Simulation summary

a single Ga adatom on Cu(100) was studied in transition-state theory on RPBE with r²SCAN+rVV10's prefactor (remark: the same calculation in r2SCAN+rVV10 missed its lab check on barriers; the prefactor is assumed, and may be tenfold off), where its rate per path of exchange with a surface atom (25 °C) equals 43 s⁻¹, its rate per path of exchange with a surface atom (100 °C) equals 7000 s⁻¹, its rate per path of exchange with a surface atom (250 °C) equals 2.3e+06 s⁻¹ and its rate per path of exchange with a surface atom (400 °C) equals 5.7e+07 s⁻¹.
Interstitial H in MgO (Fm-3m) (net spin 0 μB at charge +1 and 1 μB at charge 0) was studied in DD-r²SCAN (remark: one charge is never the lowest (negative U); one vibration describes it poorly; such values missed their lab check), where its Huang Rhys factor (charge +1, from the geometry of charge 0) equals 22, its effective phonon energy (charge +1, along the +1/0 configuration coordinate) equals 222 meV, its effective phonon energy (charge 0, along the +1/0 configuration coordinate) equals 66 meV and its emission width at 0 K (hole capture at charge 0) equals 0.67 eV.